Simulation summary

Within transition-state theory on r2SCAN+rVV10 (no better than guessing on published processes), the initial uptake of AlCl3 after the inhibitor (dimethylamino)trimethylsilane (100 Pa; a layer with a one-molecule gap in each cell wherever it stays, which leaves SiOCH with none) on adsorbate-free Cu(111) against model SiOCH (methylated a-SiO2, 2.8 Si-bound CH3 and 1.4 OH per square nanometre) (p_precursor = 10 Pa) (remark: this method missed its lab check on sticking probabilities; first steps on ideal surfaces, not a film's selectivity; one patch of a glass that a learned potential made; the slab may have a lower form; this approach missed its lab check on selectivity; uptake on Cu(111) may be too high) is found to have a log10 of the uptake selectivity for Cu(111) over SiOCH (ratio of rates) at 150 °C of 0.0.